First-principles data

crystal; symmetry; system; theory; remark; result; experiment
hexagonal mercuric oxide; -; -; r2SCAN+rVV10; -; ΔHf -0.45 eV atom⁻¹; formation enthalpy = -90.5 kJ/mol (yellow, hexagonal)
Ba-Sc-Bi compound Ba3ScBi3; P21/c, #14; (100)-oriented surface, terminated by BaBi over Ba; r2SCAN+rVV10; -; theoretical energy gap at the surface 1.09 eV; -
Sr2MgGe2O7; P-421m; Sb on Ge's site; r2SCAN with HSE06 band edges; -; "number of unpaired electrons (q = +1) 0.00; number of unpaired electrons (q = 0) 1; number of unpaired electrons (q = -1) 0.00"; -
GaIrS; Pmn21; (011) surface, ending in half a plane of Ga over S, from the bulk band edges; DFT-r2SCAN; -; electron affinity χ 4.10 eV; -
thallium ruthenium bromide (TlRuBr6); C2/m, #12; -; DFT-HSE06; -; theoretical monolayer bandgap Eg 1.47 eV; -
NaCl-type strontium selenide; -; vacant strontium site (Va_Sr); r2SCAN+rVV10 with HSE06 band edges; -; emission FWHM at room temperature for electron capture in charge state -1 0.36 eV; -
BaP2; P21/c; -; r2SCAN+rVV10; -; "nearest-neighbour P–P distance 2.20 angstrom; minimum Ba–P interatomic distance 3.24 angstrom"; -
zinc beryllium sulfide (Zn4BeS5); I-4m2, #119; beryllium–zinc anti-site defect pair, charge: 0; DFT-r2SCAN; -; antisite pair formation energy (nearby sites) -0.17 eV; -
Sr-Sn compound SrSn3; R-3m, #166; (10-11)-oriented surface, terminated by Sr over Sn; DFT-r2SCAN; -; displacement of surface strontium atoms away from the middle of the slab -0.13 angstrom; -
tetragonal germanium dioxide; -; nitrogen-for-oxygen substitution (N_O); DFT-HSE06; -; "ε(0/-) − Ev 2.29 eV; Ec − ε(0/-) 1.44 eV"; -
Zr0.625Ti0.375O2; P21/c; random alloy; DFT-r2SCAN; -; ΔHf -3.54 eV atom⁻¹; -
strontium cobalt nitride (Sr5Co2N4); P4/ncc, #130; (110)-oriented surface, terminated by a half-occupied layer of Sr over CoN2; DFT-r2SCAN; -; theoretical energy gap at the surface 0.40 eV; -
(0001)-oriented ilmenite silver bismuthate surface; -; terminated by Ag over 3 O; DFT-r2SCAN; -; displacement of surface silver atoms away from the middle of the slab -0.51 angstrom; -
hcp ruthenium; P63/mmc, #194; diffusion of the Ag_Ru-Va_Ru complex; DFT-r2SCAN; -; "migration barrier in all three dimensions 2.45 eV; highest transition-state energy among solute hops 1.41 eV; diffusion activation energy 4.90 eV; vacancy formation energy 2.89 eV; dopant–vacancy binding energy (positive for a bound pair) 0.44 eV"; -
α-calcium fluoride; -; hydrogen-lanthanum pair (H_i–La_Ca); DFT-r2SCAN; -; metastable ε(+/0) − Ev 3.69 eV; -
Y-Ru-Zn compound YRu2Zn20; Fd-3m, #227; (111)-oriented surface, terminated by 3 Zn over 3 Zn and 6 Zn; DFT-r2SCAN; -; E_vac − EF 3.94 eV; -
cubic La2O3; Ia-3; O vacancy; r2SCAN with HSE06 band edges; -; luminescence band width at room temperature for capture of a hole by the defect with charge +1 0.50 eV; -
Sc-In-Al compound Sc4InAl3; Pmma, #51; (110)-oriented surface, terminated by Sc2InAl over Sc2Al2; DFT-r2SCAN; -; E_vac − EF 3.63 eV; -
(11-2)-oriented C3H6N7NaO2 surface; C2/c, #15; terminated by a half-occupied layer of Na2H6 over CH2NO2; r2SCAN+rVV10; -; surface formation energy 0.28 J/m²; -
beryllium cadmium tin arsenide (BeCdSn2As4); I-4, #82; (121)-oriented surface, terminated by a half-occupied layer of As over Sn; r2SCAN+rVV10; -; "average surface formation energy 0.82 J/m²; tensile surface stress averaged over both faces and all in-plane directions 1.1 N/m"; -
La-Ni-Al compound LaNi2Al3; Cmcm, #63; (110)-oriented surface, terminated by a half-occupied layer of Al over Al; DFT-r2SCAN; -; E_vac − EF 3.55 eV; -
ZnSn2O5; Cmcm; Sn on Zn's site, in the growth that favours it most; r2SCAN with HSE06 band edges; further charges may be stable; defect formation energy at mid-gap -1.89 eV; -
Al4C2SeS; I-4, #82; carbon antisite on the sulfur site (C_S), under the most favorable growth conditions for the defect; r2SCAN with HSE06 band edges; -; defect formation energy at mid-gap 3.38 eV; -
hexagonal gallium nitride; -; hydrogen-carbon pair (H_i–C_N); DFT-HSE06; -; net spin moment at charge 0 0 Bohr magnetons; -